DFT results

r2SCAN gives PtGeSeTe (space group No. 123) an E_form of -0.10 eV/atom. MACE-MPA-0 (machine-learned potential) gives HfMoN2 (space group P3m1) an E_form of -0.83 eV/atom. LDA predicts that carbon dioxide (CO2) (space group No. 15) has an E_form of -1.08 eV/atom. LDA predicts that the Nb-Fe-Co-Cu compound NbFeCo3Cu3 (space group No. 115) (remark: doubtful: it includes the strain energy of another functional's geometry) has an E_form of 0.05 eV/atom. MACE-MPA-0+D3(BJ) (machine-learned potential) predicts that orthorhombic perovskite strontium hafnate (space group No. 62) has an E_form of -3.65 eV/atom. In the lab, SrHfO3 (Pnma) shows a formation enthalpy of -426.26 kcal/mol (298 K). PBE gives CsInBrF2 (space group No. 44) an E_form of -2.07 eV/atom. PBE gives HfTi2N2O (space group No. 107) (remark: doubtful: it includes the strain energy of another functional's geometry) an E_form of -1.90 eV/atom. PET-OMAD-S (machine-learned potential) gives Cs3Rb2Br2I3 (space group No. 139) an E_form of -1.72 eV/atom. LDA gives the Ti-Mo-Co compound TiMoCo2 (space group No. 65) an E_form of -0.19 eV/atom. rSCAN gives scandium indium aluminum oxide (Sc2InAlO6) (space group No. 146) (R3 ordering, 23% unlike pairs) (remark: doubtful: it includes the strain energy of another functional's geometry) an E_form of -3.19 eV/atom. PET-OMAD-S (machine-learned potential) predicts that Pb4C3Ge (space group Amm2) has an E_form of 1.31 eV/atom. PBE gives CaSrTa2O6 (space group P4/mmm) an E_form of -2.90 eV/atom. LDA gives SnTa2CGe2 (space group No. 119) (remark: doubtful: it includes the strain energy of another functional's geometry) an E_form of 0.31 eV/atom. PBE gives FeGe3SeSTe2 (space group No. 6) (remark: not the ground state) an E_form of -0.03 eV/atom. LDA predicts that Mg2Zn2S3Se (space group No. 156) (remark: doubtful: it includes the strain energy of another functional's geometry) has an E_form of -1.12 eV/atom. PBE predicts that cesium tantalum sulfide (CsTaS3) (space group No. 186) (remark: doubtful: it includes the strain energy of another functional's geometry) has an E_form of -1.36 eV/atom. PBEsol predicts that Ru2AlO4 (space group Fd-3m) has an E_form of -1.29 eV/atom. r²SCAN+D3(BJ) gives the Sr-Eu-Al compound SrEuAl8 (space group No. 65) (remark: doubtful: it includes the strain energy of another functional's geometry) an E_form of -0.28 eV/atom. MACE-MPA-0 (machine-learned potential) predicts that Ge3Si (space group R3m) has an E_form of 0.01 eV/atom. LDA gives tungsten platinum selenide (WPtSe4) (space group No. 31) an E_form of -0.22 eV/atom. PBE+U gives Ba2DyCoO5 (space group P21) an E_form of -2.87 eV/atom. rSCAN predicts that CuPt-ordered InGaSb2 (space group R3m) (remark: doubtful: it includes the strain energy of another functional's geometry) has an E_form of -0.21 eV/atom. PET-OMat-S (machine-learned potential) gives MgCuN (space group F-43m) an E_form of -0.02 eV/atom. PBEsol gives rock-salt ZrC (space group Fm-3m) an E_form of -0.94 eV/atom. Measurements on it find a formation enthalpy of -197 kJ/mol (cubic).